At the r2SCAN+rVV10//rev-vdW-DF2 level, Ru(cyclo[CCHCHCHCH]) adsorbed on Al-terminated RuAl(100) (remark: the same calculation in rev-vdW-DF2 missed its lab check) shows a reaction energy of formation from solid ruthenium, gaseous CH4 and gaseous H2 of 6.87 eV.